Simulation summary

| Crystal | Symmetry | System | Theory | Remark | Result |
|---|---|---|---|---|---|
| gaseous CFBr2⁻ | - | singlet, anion of: dibromofluoromethyl radical | ωB97X-D3(BJ) | - | E_ZPE 0.162 eV |
| polar orthorhombic (Pca21) HfO2 with Mg on 3.12% of the cation sites and compensating vacancies on 1.56% of the O sites | - | (001) film, +1% biaxial strain, one Hf31MgO63 SQS | DFT-LDA | not checked against measurements | mean strain-clamped static permittivity, electronic plus ionic 21.7; εzz^S (static, z along the film normal) 21.8; one third of the trace of the optical dielectric tensor 5.07; static dielectric tensor component ε11 at fixed strain, with 1 along the long axis a 19.4; static relative permittivity εr along the b axis at constant strain 24.0; εc at fixed strain (static, polar axis) 21.8 |
| otherwise hydrogen-saturated 2×1 silicon (001) surface | - | band of the Ge-H stretch of GeH bonded to Ge and two Si (one mode per cell) at the reacting site after the step NH3(g) → NH2* + H* (at the two atoms of one dimer (bare Ge and bare Ge)), in-plane cell area of 2.4 nm² | rev-vdW-DF2 | the product may have lower forms | average length of the stretching bonds 1.552 Å |
| β-silicon nitride | P63/m | hydrogen interstitial defect, total magnetization (μB): 1 for q = 0, 0 for q = -1, metastable minimum for q = 0 | DD-r2SCAN | one charge is never the lowest (negative U) | E(0/1−) - E_VBM 2.49 eV; E_CBM - E(0/1−) 4.46 eV |